ZrO2 (polar orthorhombic Pca2₁) doped with Er on 6.25% of the cation sublattice and charge-balanced by vacancies on 1.56% of O sites, epitaxially strained to the (111) plane of the polar phase at +2% biaxial strain, in its own lowest-energy orientation, single Zr30Er2O63 SQS | r2SCAN+rVV10 | mean Bader charge of Er 2.21 e | mean Bader charge of Zr 2.69 e | mean Bader charge of O -1.35 e